When Te substituting for Zn in Cu2ZnSiS4 [Pmn21] (1 in 4) is calculated with HSE06 hybrid DFT, the calculated largest Eg near the Fermi energy is 1.777 eV and the calculated energy gap between occupied and unoccupied states is 1.777 eV. Measurements on undoped Cu2ZnSiS4 (orthorhombic, wurtzite-derived, Pmn21) find a band gap of 3.04 eV. We ran HSE06 hybrid DFT on MgTiO3 [P-1] and found that its formation energy from the elements is -3.01 eV atom⁻¹. As measured, MgTiO3 (geikielite, rhombohedral, R-3) has a formation enthalpy of -1573 kJ/mol (298 K).